Calculated properties

Compound	Symmetry	Theory	Result
Zr5MnBi3	P-62m	DFT (r2SCAN)	states at the Fermi level per eV per atom of its element (Zr 4d) 0.66; states at the Fermi level per eV per atom of its element (Mn 3d) 0.91; states at the Fermi level per eV per atom of its element (Bi 6s) 0.012; states at the Fermi level per eV per atom of its element (Bi 6p) 0.066
Zn5Al	C2/m	DFT (r2SCAN)	states at the Fermi level per eV per atom of its element (Zn 3d) 0.010; states at the Fermi level per eV per atom of its element (Al 3p) 0.30
V4MnAl	C2/m	DFT (r2SCAN)	states at the Fermi level per eV per atom of its element (V 3d) 0.81; states at the Fermi level per eV per atom of its element (Mn 3d) 0.62; states at the Fermi level per eV per atom of its element (Al 3p) 0.24
Cu3Mn3Te8	R-3m	DFT (r2SCAN)	states at the Fermi level per eV per atom of its element (Cu 3d) 0.33; states at the Fermi level per eV per atom of its element (Mn 3d) 0.33; states at the Fermi level per eV per atom of its element (Te 5s) 0.017; states at the Fermi level per eV per atom of its element (Te 5p) 0.69